DFT results

compound & space group & system & functional & electron affinity χ [eV] \\
\hline
Ag$_{3}$InAl$_{2}$Se$_{6}$ & I-4 & (110) surface, Se-terminated, with Ag$_{3}$Al$_{3}$Se$_{4}$ beneath, from the bulk band edges & HSE06 & 4.48 \\
Mg3ZnTe4 & P-43m & (110) surface, ending in MgZnTe2 over Mg2Te2, from the bulk band edges & r2SCAN+rVV10 & 3.63 \\
Ag$_{2}$CuPSe$_{4}$ & I-4 & (110) surface, Se-terminated, with AgCu beneath, from the bulk band edges & r²SCAN & 5.38 \\
Ba$_{3}$B$_{2}$N$_{4}$ & P2$_{1}$2$_{1}$2$_{1}$ & (011) surface, terminated by half a layer of Ba$_{2}$N$_{2}$, with Ba beneath, from the bulk band edges & HSE06 & -0.13 \\
Gd$_{2}$NiO$_{4}$ & I4/mmm & (101) surface, NiO-terminated, with O beneath, from the bulk band edges & r2SCAN+U & 2.35 \\
CaFe$_{5}$O$_{7}$ & Cmcm & (110) surface, terminated by half a layer of O, with half a layer of Fe, half a layer of O and 2 O beneath, from the bulk band edges & r2SCAN+U & 3.19 \\
Al$_{3}$O$_{3}$(PO$_{4}$) & R3m & (11-20) surface, AlO-terminated, with O beneath, from the bulk band edges & HSE06 & 1.58 \\
LaCuZr$_{2}$N$_{4}$ & Cmcm & (130) surface, terminated by half a layer of Cu, with LaN beneath, from the bulk band edges & r²SCAN & 2.92 \\
ScMoO4 & Pbcn & (010) surface, ending in 2 O over Mo, from the bulk band edges & r2SCAN+U & 4.23 \\
Ag2GaAlO4 & P-3m1 & (10-10) surface, ending in AgO2 over GaAl, from the bulk band edges & r²SCAN & 4.36 \\
MgMo3S4 & P-1 & (010) surface, ending in S over S and Mg, from the bulk band edges & HSE06 & 3.29 \\
BiB2O4F & P32 & (0001) surface, ending in O over 2 O, from the bulk band edges & HSE06 & 1.39 \\
CuCr$_{2}$O$_{4}$ & I4$_{1}$/amd & (001) surface, Cr$_{2}$O$_{4}$-terminated, with Cu beneath, from the bulk band edges & HSE06 & 3.83 \\
Ca$_{2}$ScMoO$_{6}$ & P2$_{1}$/c & (001) surface, Ca$_{2}$O$_{2}$-terminated, with 2 O beneath, from the bulk band edges & r2SCAN+U & 2.30 \\
Ga$_{2}$GeS & I-42d & (001) surface, terminated by half a layer of Ga, with GeS beneath, from the bulk band edges & r²SCAN & 3.74 \\
Cs$_{4}$Zn$_{3}$F$_{10}$ & Cmce & (010) surface, CsF-terminated, with Zn beneath, from the bulk band edges & r²SCAN & 0.38 \\